First-principles data

| Compound | Functional | Result |
|---|---|---|
| oxidative addition W(CO)5(g) + SiH4(g) → WH(SiH3)(CO)5(g) | ωB97X-D3(BJ) | Hirshfeld partial charge on the W atom of the first reactant 0.13 e; internuclear distance of the reacting Si–H bond in the second reactant 1.48 Å; Mayer bond order of the reacting Si-H bond in the second reactant 0.96; q_Hirshfeld(Si) in reactant 2 0.29 e |
| WO2Cl2 + SiH4 → WO(SiH3)(OH)Cl2 (addition, gas phase) | ωB97X-D3(BJ) | Hirshfeld partial charge on the W atom of the first reactant 0.78 e; internuclear distance of the reacting H–Si bond in the second reactant 1.48 Å; Mayer bond order of the reacting H-Si bond in the second reactant 0.96 |
| the gas-phase oxidative addition W(CO)5 + CH3CH2I → W(C2H5)I(CO)5 | ωB97X-D3(BJ) | Hirshfeld partial charge on the W atom of the first reactant 0.13 e; internuclear distance of the reacting C–I bond in the second reactant 2.13 Å; Mayer bond order of the reacting C-I bond in the second reactant 1.03; net atomic charge of the reacting C in reactant 2 by Hirshfeld partitioning -0.08 e |
| oxidative addition W(CO)5(g) + SiH2Cl2(g) → W(SiH2Cl)Cl(CO)5(g) | ωB97X-D3(BJ) | Hirshfeld partial charge on the W atom of the first reactant 0.13 e; internuclear distance of the reacting Si–Cl bond in the second reactant 2.04 Å; Mayer bond order of the reacting Si-Cl bond in the second reactant 1.18; q_Hirshfeld(Si) in reactant 2 0.35 e |
| WO2Cl2 + Si2H6 → W(SiH3O)2Cl2 (addition, gas phase) | ωB97X-D3(BJ) | Hirshfeld partial charge on the W atom of the first reactant 0.78 e; r_Si–Si (reacting bond, reactant 2) 2.33 Å; order of the reacting silicon-silicon bond in the second reactant from Mayer analysis 0.95; net atomic charge of the reacting Si in reactant 2 by Hirshfeld partitioning 0.2 e |
| WO2Cl2 + BCl3 → WO(BCl2O)Cl3 (addition, gas phase) | ωB97X-D3(BJ) | Hirshfeld partial charge on the W atom of the first reactant 0.78 e; internuclear distance of the reacting B–Cl bond in the second reactant 1.74 Å; Mayer bond order of the reacting B-Cl bond in the second reactant 1.33; q_Hirshfeld(B) in reactant 2 0.16 e |
| WOCl4 + CH3OH → W(CH3O)(OH)Cl4 (addition, gas phase) | ωB97X-D3(BJ) | Hirshfeld partial charge on the W atom of the first reactant 0.69 e; internuclear distance of the reacting H–O bond in the second reactant 0.96 Å; Mayer bond order of the reacting H-O bond in the second reactant 0.98 |
| WOCl4 + SiH4 → W(SiH3)(OH)Cl4 (addition, gas phase) | ωB97X-D3(BJ) | Hirshfeld partial charge on the W atom of the first reactant 0.69 e; internuclear distance of the reacting H–Si bond in the second reactant 1.48 Å; Mayer bond order of the reacting H-Si bond in the second reactant 0.96 |
| WO2Cl2 + SiH4 → W(SiH3O)(OH)Cl2 (addition, gas phase) | ωB97X-D3(BJ) | Hirshfeld partial charge on the W atom of the first reactant 0.78 e; internuclear distance of the reacting H–Si bond in the second reactant 1.48 Å; Mayer bond order of the reacting H-Si bond in the second reactant 0.96 |
| WOF4 + SiH4 → WH(SiH3O)F4 (addition, gas phase) | ωB97X-D3(BJ) | Hirshfeld partial charge on the W atom of the first reactant 1.01 e; internuclear distance of the reacting Si–H bond in the second reactant 1.48 Å; Mayer bond order of the reacting Si-H bond in the second reactant 0.96; q_Hirshfeld(Si) in reactant 2 0.29 e |